Computed values

Within a mean-field microkinetic model on rev-vdW-DF2 (worse than guessing on published processes), thermal atomic layer deposition of rhodium on Rh(111) with Rh(EtCp)(chd) as the precursor and N2O as the co-reactant (doses: 10 Pa for 2 s then 100 Pa for 10 s, with 5 s purges, chd: 1,3-cyclohexadiene) (remark: this model missed its lab check; the model has no sink for the precursor's carbon, so any that stays limits growth; self-limited growth, with solid C favoured; not yet steady) is found to have a net Rh growth per cycle at 200 °C of 0.18 atoms/nm².

Within a mean-field microkinetic model on rev-vdW-DF2 (worse than guessing on published processes), RhSi growth on the Si-terminated (011) surface of MnP-type RhSi (lattice parameters b < a < c) by thermal ALD with (C5H5)Rh(C2H4)2 first and Si2H6 second (doses: 10 Pa for 2 s then 100 Pa for 10 s, with 5 s purges) (remark: this model missed its lab check; the model has no sink for the precursor's carbon, so any that stays limits growth; self-limited growth, with solid C favoured) is found to have a net Rh growth per cycle at 300 °C of 1.5 atoms/nm², a net Si growth per cycle at 300 °C of 2.0 atoms/nm², a net Rh growth per cycle at 400 °C of 3.5 atoms/nm² and a net Si growth per cycle at 400 °C of 4.7 atoms/nm².